Calculated properties

According to r²SCAN, Hg2SiTe4 (space group #1) has a hole effective mass m_h* harmonically averaged over directions of 0.584 m₀.
According to HISS, NiNa2Cl5 (space group #107) (remark: doubtful: it relaxed to a cell whose proportions differ from the given one's by over 8%) has a hole effective mass m_h* harmonically averaged over directions of 1.633 m₀ and a largest on-site spin moment of 1.015 μ_B.
At the PBEsol level, zinc orthosilicate-V (ε_biax = -2.4% in the (100) plane) shows a hole effective mass m_h* harmonically averaged over directions of 1.169 m₀, a strain-induced change in total energy of 11.45 meV atom⁻¹ and a mean biaxial stress (tension positive) of -7.605 GPa.
According to r2SCAN+D4, C4H9PO4S (space group #7) has a hole effective mass m_h* harmonically averaged over directions of 1.792 m₀.
According to LDA, HfSn4Se10 (space group P-3m1) (+1% biaxial strain in the (0001) plane) has a hole effective mass m_h* harmonically averaged over directions of 0.626 m₀.
According to r²SCAN, Pb4SSe2Te (space group #66) (remark: doubtful) has a hole effective mass m_h* harmonically averaged over directions of 0.125 m₀.
At the PBEsol level, AlMg2SbN4 (space group #31) (+0.75% axial strain in the [001] direction) shows a hole effective mass m_h* harmonically averaged over directions of 1.379 m₀, a strain-induced change in total energy of 0.414 meV atom⁻¹ and a σ (uniaxial, tension positive) of 1.504 GPa.
At the PBEsol level, Sr4PSbICl (space group #2) (P-1 ordering) (remark: doubtful) shows a hole effective mass m_h* harmonically averaged over directions of 0.625 m₀.